tetragonal CrHf4N5 (I4/m, tetragonal), (001)-plane biaxial strain: -2%
functional: MS2
remark: doubtful: the cells may be in different spin or electronic states, so their differences needn't come from the stated change
electronic DOS in a window of about ±0.2 eV centered on the Fermi energy: 0.334 states/eV per atom
spin polarization around the Fermi energy: 6.80 %
maximum site-projected spin moment: 2.393 μB

MoTaS3Se (P3m1), on the lattice of MoReS3Se
functional: GGA-PBEsol
calculated VBM–CBM gap: 0.00 eV